DFT results

| Compound | Space group | Case | Functional | Remark | Work function minus that of the bare surface [eV] |
|---|---|---|---|---|---|
| Ru | P63/mmc | adsorbed atomic C on the (0001) surface, unreconstructed, with the B step (close-packed, with a triangular microfacet), on the vicinal (01-19) surface with terraces 10.5 Å wide on average, between A and B steps in turn, one C per 8.1 Å of step, with C at the step, bonded to 1 Ru of the step's edge, 1 Ru of the terrace and 2 Ru of the step's foot | DFT-PBEsol | converged only to about 0.04 eV | 0.06 |